2H-SnS₂, freestanding sheet, 4L by revPBE+D3(BJ) -> EA 5.4 eV; vs experiment: SnS2 (P-3m1): electron affinity 4.16 eV (single crystal, 300 K, slight surface contamination, possible band bending, XPS and IPES)
Cd2V2O7 (C2/m), (110) surface, 11.1 Å film by vdW-DF -> EA 4.6 eV
ordered In₀.₅Al₀.₅N (P3m1), (112̄0) surface plane, 8.3 Å thick by GGA-PBE -> EA 4.1 eV
ordered Mg₀.₅Zn₀.₅O (R3̄m), (112̄0) surface plane, 7.5 Å thick by PBE+D3 -> EA 4.1 eV
ZrO₂, (100)-cut slab, thickness of about 10 Å, with substitution of the outermost O by S by TPSS -> EA 5.1 eV
As₂Se₃ (C2/m), freestanding sheet, layer number N = 1 by LDA -> EA 4.4 eV
ordered In₀.₂Al₀.₈P₀.₆As₀.₄ (R3m), (112̄0) surface plane, 8.0 Å thick by r2SCAN+rVV10 -> EA 4.2 eV
ordered Si₀.₅Sn₀.₅ (P6̄m2), (0001) surface plane, 13.9 Å thick hydrogen-passivated film by r²SCAN -> EA 4.0 eV
CaC2-II (C2/c), (010) surface, 6.1 Å film by PBE0@PBE -> EA 2.1 eV
Al3AsSb2 (P3m1), (11-20) surface, 8.5 Å film by GGA-PBE -> EA 4.0 eV
InGaN2 (Cm), (010) surface, 6.7 Å film by GGA-PBEsol -> EA 4.6 eV
fluorite CdF₂ (Fm3̄m), (110) surface plane, 9.5 Å thick by PBE0@PBE -> EA 3.6 eV; vs experiment: CdF2 (fluorite, Fm-3m): electron affinity 4 eV (single crystal, photoemission yield)